{"compound": "PuAsTe", "space_group": "P4/nmm", "method": "SevenNet-l3i5 (machine-learned potential)", "remark": "doubtful: it relaxed to a cell whose proportions differ from the given one's by over 8%", "elastic tensor component C44 [GPa]": 19.32, "Voigt-Reuss-Hill Poisson ratio ν_VRH": 0.315, "longitudinal wave velocity of the polycrystalline aggregate [km s⁻¹]": 3.397, "polycrystalline transverse sound velocity [km s⁻¹]": 1.764, "Debye temperature from elastic wave velocities [K]": 197.2}
{"compound": "ordered Pt3Al0.5In0.5", "space_group": "P4/mmm", "system": "33% unlike-species pairs, P4/mmm ordering", "method": "LAK", "theoretical bandgap [eV]": 0.00}
{"compound": "CuAu-ordered copper aluminum disulfide", "method": "r2SCAN", "enthalpy of formation [eV per atom]": -0.97}
{"compound": "hafnium vanadium germanide Hf2VGe2", "space_group": "P4/mbm", "method": "SG4", "enthalpy of formation [eV per atom]": -0.71}
{"compound": "HfPb intermetallic", "space_group": "Cmcm", "method": "optB88-vdW", "cell volume per atom [Å³/atom]": 24.4}
{"compound": "silica", "space_group": "I4_1/amd", "system": "uniaxial ε_[100] = +1%, ε⊥ = 0", "method": "BKS (force field)", "strain-induced change in total energy [meV atom⁻¹]": 1.121, "uniaxial tensile stress (negative in compression) [GPa]": 1.755}
{"compound": "Co3FePdNi3", "space_group": "P4mm", "method": "MACE-MPA-0 (machine-learned potential)", "compression modulus [GPa]": 199}
{"compound": "strontium tungsten titanium oxide Sr2WTiO6", "space_group": "C2/m", "method": "HSE06", "enthalpy of formation [eV per atom]": -2.81}
{"compound": "CrTe2", "space_group": "Pnnm", "method": "OFR2", "remark": "not the ground state", "DOS within ~0.2 eV of EF [states/eV per atom]": 0.495, "maximum spin magnetic moment on a single atom [Bohr magnetons]": 2.557}
{"compound": "CoPt3 intermetallic", "space_group": "P4/nmm", "method": "PBEsol", "enthalpy of formation [eV per atom]": -0.01}
{"compound": "indium gallium arsenide InGa6As7", "space_group": "R3m", "method": "HSE06", "remark": "doubtful: it includes the strain energy of another functional's geometry", "enthalpy of formation [eV per atom]": -0.44}
{"compound": "BaAg2SiSe2Te2", "space_group": "Fmm2", "method": "PBEsol", "theoretical bandgap [eV]": 0.20}
{"compound": "Ba3CaO4", "space_group": "Cmmm", "method": "MGGAC", "mh* (harmonic average over directions) [m0]": 0.993}
{"compound": "InB3N2Sb2", "space_group": "Pmm2", "method": "LAK", "remark": "doubtful: it includes the strain energy of another functional's geometry", "enthalpy of formation [eV per atom]": 0.86}
{"compound": "Rb2PdPtO4", "space_group": "Amm2", "system": "+1.2% biaxial strain in the (100) plane", "method": "SevenNet-0 (machine-learned potential)", "cell volume per atom [Å³/atom]": 23.0}
{"compound": "CoIn intermetallic", "space_group": "Pm-3m", "method": "vdW-DF-cx", "DOS within ~0.2 eV of EF [states/eV per atom]": 0.704, "mean carrier speed at the Fermi energy [10⁵ m/s]": 3.204, "spin polarization P close to the Fermi level [%]": 32.15, "shear modulus (VRH average) [GPa]": 53.01, "VRH-averaged elastic modulus E [GPa]": 142.0, "elastic tensor component C11 [GPa]": 178.8}